PW6B95-D3(BJ) on a saddle from the learned potential OrbMol-v2 run on gas-phase formation of InClF2 and SnCl3F from InF3 and SnCl4 via ligand exchange (remark: not checked against measurements; DFT didn't confirm this saddle) finished: transition-state electronic energy relative to the separated reactants (singlet path, step 2 of 2) = -91.7 kJ/mol
ωB97M-V on a saddle from the learned potential OrbMol-v2 run on homogeneous gas-phase protolytic reaction between PtCl2(CO)2 and PH3 producing Pt(PH2)Cl(CO)2 and HCl (remark: not checked against measurements; DFT didn't confirm this saddle) finished: transition-state electronic energy relative to the separated reactants (singlet path, step 1 of 2) = 15.8 kJ/mol, transition-state electronic energy relative to the separated reactants (singlet path, step 2 of 2) = 67.3 kJ/mol